cubic Y2O3 in Ia-3, Bi on Y's site, on the Y site with 6 O neighbours at a mean 2.28 Å, net spin 1 μB at charge +1 and 0 μB at charge 0 by r2SCAN + one-dimensional multiphonon theory with HSE06 coupling (remark: one charge is never the lowest (negative U); the host also self-traps holes; from an extrapolated curve; such values missed their lab check badly, and real capture can be far faster) -> direct nonradiative multiphonon hole capture cross section at room temperature, initial charge state 0 1e-15 cm²
Zr substituted for Al at the (211) twin boundary of θ-phase CuAl$_2$, areal solute density 1/0.74 nm⁻² by RPBE (remark: not checked against measurements) -> effect of solute on work of separation, per solute atom, Rice-Wang (positive = cohesion-enhancing, negative = embrittling), ground-state solute site on either fracture surface 0.32 eV
the reaction MoOCl4* → MoCl4* + O* on Mo(110) precovered with 5.3 CO per nm², 1.12 nm² cell by harmonic transition-state theory on rev-vdW-DF2 (remark: this method missed its lab check on clean surfaces' barriers; a pose with a barely broken bond is lower; an adsorbed state may be short-lived; it may split as it lands; the saddle has no imaginary mode on a rigid slab; the layer rearranges into a higher form than its reference, and a lower one may exist; may be too fast, as any rise to the separated fragments isn't counted; further bonds break past the saddle) -> log10(k$_1$/s⁻¹), forward step, T = 200 °C 12.2, log10(k$_1$/s⁻¹), forward step, T = 300 °C 12.2, log10(k$_1$/s⁻¹), forward step, T = 400 °C 12.2
amorphous InGaZnO4 with 6.9 OH per nm², surface Ga atom (bonded to 3 O, and to N of the adsorbate; 1.1 Å below the adsorbate-free surface's top heavy atom) beside the adsorbed product of the step O-Zr(C5H5)(NMe2)2* + H2O → O-Zr(C5H5)(NMe2)(OH)* + HNMe2 (earlier: ZrCp(NMe2)3 binds at O-H and loses NMe2 as HNMe2), coverage 0.86 per nm² by r2SCAN on r2SCAN+rVV10 geometries (remark: one small patch, and a learned potential made the glass; the surface is metastable, as it has a lower form; the product may have lower forms) -> ground-state partial charge on Ga from Bader analysis 1.83 e, Bader charge on Ga in the core-hole state, including the charge of the hole 2.20 e